Computed values

crystal, system, method, remark, result
"amorphous Ta2O5 bearing 4.7 OH per nm², with adsorbed HfCl4", "undissociated, 0.79 molecules/nm²", r2SCAN+rVV10, "distant slab atoms move, so it may depend on the cell's size; one small patch, and a learned potential made the glass; the surface is metastable, as it has a lower form", "closest bonding distance of adsorbate Cl to surface Ta 2.62 Å; closest bonding distance of adsorbate Hf to surface O 2.13 Å; shortest H-bond distance r(H···Cl), surface O-H donor 2.25 Å; largest Hf-Cl bond length change, adsorbed minus free molecule 0.265 Å"
Cl adatom on clean Ta(110), coverage of 0.81 nm⁻², vdW-DF2, -, closest bonding distance of adsorbate Cl to surface Ta 2.65 Å
"HCl adsorbate on a distorted, bare cubic TaN(100) slab", "coverage 0.65 per nm², reacted: split into Cl (on Ta) and H (on Ta), 1 Cl-H bond opened", RPBE, "the thin slab distorts; the surface is metastable, as it has a lower form", closest bonding distance of adsorbate Cl to surface Ta 2.42 Å